Simulation summary

α-cristobalite SiO2(101) with 2.4 OSiMe3 and 2.4 OH per nm², reacted ClF3 (split into CH3Cl (with CH3 from the slab, with no bond to the surface), CH3F (with CH3 from the slab, with no bond to the surface) and 2 × F (on Si)), coverage 0.61 per nm² | r2SCAN on r2SCAN+rVV10 geometries (remark: one of several forms of this termination; other products may be lower) | E_vac(with adsorbate) − E_vac(without adsorbate): 0.19 eV
am-HfO2 with a surface OH concentration of 6.7 per nm², intact adsorbed MgCp2, coverage 0.84 per nm² | r2SCAN on r2SCAN+rVV10 geometries (remark: one small patch, and a learned potential made the glass; partly dissociated, with a bond stretched by over 18%) | E_vac(with adsorbate) − E_vac(without adsorbate): 0.96 eV